DFT results

BEEF-vdW on rescaled rev-vdW-DF2 geometries run on single Ir-for-Si substitution 0.6 Å under the mixed Co–Si termination of CoSi(100) (remark: the same calculation in rev-vdW-DF2 missed its lab check on pure metals; the clean slab may be magnetic) finished: formation energy of substitutional Ir on the Si site (referenced to the elemental solids) = 1.81 eV
BEEF-vdW on rescaled rev-vdW-DF2 geometries run on one substitutional tin atom on the molybdenum sublattice 1.2 Å below the hexagonal MoSi₂(101̄1) surface terminated by silicon, tin relaxes away from the ideal site (remark: the same calculation in rev-vdW-DF2 missed its lab check on pure metals) finished: energy change on replacing one molybdenum atom with tin (source: solid α-tin, sink: solid molybdenum) = 1.80 eV, impurity segregation energy, E(this site) − E(same site type 4.6 Å deep) = -3.60 eV
BEEF-vdW on rescaled rev-vdW-DF2 geometries run on molybdenum replacing one titanium atom 1.0 Å below the silicon-terminated (021) face of C49-TiSi₂, lattice constants in the order a < c < b (remark: the same calculation in rev-vdW-DF2 missed its lab check on pure metals; the real surface would probably be partly covered by its own adatoms) finished: formation energy of substitutional Mo on the Ti site (referenced to the elemental solids) = 0.60 eV, impurity segregation energy, E(this site) − E(same site type 4.5 Å deep) = -0.34 eV
rev-vdW-DF2 run on one Rh dopant at a first-layer Ru lattice site of the Ru(101̄0) slab (remark: this method missed its lab check on pure metals) finished: formation energy of substitutional Rh on the Ru site (referenced to the elemental solids) = -0.39 eV, impurity segregation energy, E(this site) − E(same site type 4.6 Å deep) = -0.33 eV
BEEF-vdW on rescaled rev-vdW-DF2 geometries run on single Ge-for-Ti substitution 0.2 Å under the mixed Si–Ti termination of Ti₅Si₃(0001) (remark: the same calculation in rev-vdW-DF2 missed its lab check on pure metals; a whole plane shifted sideways, so it may depend on the slab's size) finished: formation energy of substitutional Ge on the Ti site (referenced to the elemental solids) = 0.30 eV, impurity segregation energy, E(this site) − E(same site type 5.1 Å deep) = -2.20 eV
BEEF-vdW on rescaled rev-vdW-DF2 geometries run on Rh substituted for one N atom 4.3 Å below the TiN(100) surface (remark: the same calculation in rev-vdW-DF2 missed its lab check on pure metals) finished: E_sub(Rh_N), references solid Rh and gaseous NH₃ − 3/2 H₂ = 5.88 eV
rev-vdW-DF2 run on single rhodium atom substituted into the palladium lattice 2.3 Å beneath the (111) face (remark: this method missed its lab check on pure metals) finished: formation energy of substitutional Rh on the Pd site (referenced to the elemental solids) = 0.28 eV, impurity segregation energy, E(this site) − E(same site type 4.5 Å deep) = 0.01 eV
PBEsol on r²SCAN geometries run on Sb substituting for Ni in amorphous Ni₅₀Zr₅₀, mean of the per-site values (remark: not checked against measurements; a learned potential made the glass; only 2 sites gave a value) finished: substitution energy with bulk Sb and bulk Ni as reference states = -0.23 eV
rev-vdW-DF2 run on Pd in place of one Ir atom 0.7 Å below the stepped Ir(211) surface (remark: this method missed its lab check on pure metals) finished: formation energy of substitutional Pd on the Ir site (referenced to the elemental solids) = -0.04 eV, impurity segregation energy, E(this site) − E(same site type 4.6 Å deep) = -0.47 eV
r²SCAN+rVV10 on rescaled rev-vdW-DF2 geometries run on Ag substituting for one Si atom at a depth of 5.0 Å in Si/Ti-terminated TiSi(210), axes b < c < a (remark: the same calculation in rev-vdW-DF2 missed its lab check on pure metals) finished: formation energy of substitutional Ag on the Si site (referenced to the elemental solids) = 2.61 eV
RPBE on r²SCAN geometries run on Zr substituting for Ta in amorphous Ir₄₅Ta₅₅, mean of the per-site values (remark: not checked against measurements; a learned potential made the glass; only 2 sites gave a value) finished: substitution energy with bulk Zr and bulk Ta as reference states = 0.37 eV
rev-vdW-DF2 run on ferromagnetic Ni(111) with one Ni atom at a depth of 4.0 Å replaced by Ag (remark: this method missed its lab check on pure metals) finished: substitution energy of Ag for Ni relative to solid Ag and ferromagnetic bulk Ni = 1.17 eV
rev-vdW-DF2 run on In substituting for one Co atom at a depth of 3.8 Å in Co/Si-terminated CoSi₂(110) (remark: this method missed its lab check on pure metals) finished: In_Co defect formation energy with chemical potentials from gas-phase InH₃ minus 3/2 H₂ for In and the ferromagnetic elemental solid for Co = 1.75 eV
r²SCAN+rVV10 on rescaled rev-vdW-DF2 geometries run on substitutional Zr at a top-layer Si site of Ni/Si-terminated NiSi(111), crystal axes b, a, c in order of increasing length (remark: the same calculation in rev-vdW-DF2 missed its lab check on pure metals) finished: formation energy of substitutional Zr on the Si site (referenced to the elemental solids) = -0.35 eV, impurity segregation energy, E(this site) − E(same site type 4.9 Å deep) = -1.02 eV
rev-vdW-DF2 run on single scandium atom substituted into the titanium lattice 2.2 Å beneath the (0001) face (remark: this method missed its lab check on pure metals; magnetic, but relaxed without spin) finished: formation energy of substitutional Sc on the Ti site (referenced to the elemental solids) = 0.33 eV, impurity segregation energy, E(this site) − E(same site type 4.5 Å deep) = 0.13 eV
BEEF-vdW on rescaled rev-vdW-DF2 geometries run on substitutional Rh atom in the topmost atomic layer of the stepped Mo(321) surface (remark: the same calculation in rev-vdW-DF2 missed its lab check on pure metals) finished: formation energy of substitutional Rh on the Mo site (referenced to the elemental solids) = -0.78 eV, impurity segregation energy, E(this site) − E(same site type 4.0 Å deep) = -1.25 eV
rev-vdW-DF2 run on Pd in place of one Nb atom 3.3 Å below the Si-terminated NbSi2(10-12) surface (remark: this method missed its lab check on pure metals) finished: formation energy of substitutional Pd on the Nb site (referenced to the elemental solids) = 1.35 eV, impurity segregation energy, E(this site) − E(same site type 4.1 Å deep) = -0.38 eV
RPBE on r²SCAN geometries run on Hf on Cu's site in amorphous Cu50Zr50, mean over sites (remark: not checked against measurements; a learned potential made the glass) finished: substitution energy with bulk Hf and bulk Cu as reference states = 1.16 eV
PBEsol on r²SCAN geometries run on Ta substituting for Zr in amorphous Cu₅₀Zr₅₀, mean of the per-site values (remark: not checked against measurements; a learned potential made the glass; only 1 site gave a value) finished: substitution energy with bulk Ta and bulk Zr as reference states = 0.70 eV
RPBE on r²SCAN geometries run on Zr substituting for Ru in amorphous Ru₃₇Ta₃₇N₂₆, mean of the per-site values (remark: not checked against measurements; a learned potential made the glass; only 2 sites gave a value) finished: substitution energy with bulk Zr and bulk Ru as reference states = -0.32 eV
BEEF-vdW on rescaled rev-vdW-DF2 geometries run on Hf substituted for one Ta atom 3.3 Å beneath the N-terminated (101̄1) surface of ε-TaN (remark: the same calculation in rev-vdW-DF2 missed its lab check on pure metals) finished: formation energy of substitutional Hf on the Ta site (referenced to the elemental solids) = -0.64 eV
rev-vdW-DF2 run on Nb in place of one Ni atom 2.1 Å below the Al/Ni-terminated NiAl(110) surface (remark: this method missed its lab check on pure metals) finished: substitution energy of Nb for Ni relative to solid Nb and ferromagnetic bulk Ni = 2.22 eV, impurity segregation energy, E(this site) − E(same site type 4.2 Å deep) = -0.06 eV
r2SCAN run on Pd substituting for W in amorphous W₅₀Si₂₀N₃₀, mean of the per-site values (remark: not checked against measurements; a learned potential made the glass) finished: substitution energy with bulk Pd and bulk W as reference states = 0.57 eV
r²SCAN+rVV10 on rescaled rev-vdW-DF2 geometries run on Rh in place of one Si atom 5.6 Å below the Si-terminated ZrSi2(021) surface, axes c < a < b (remark: the same calculation in rev-vdW-DF2 missed its lab check on pure metals) finished: formation energy of substitutional Rh on the Si site (referenced to the elemental solids) = 1.02 eV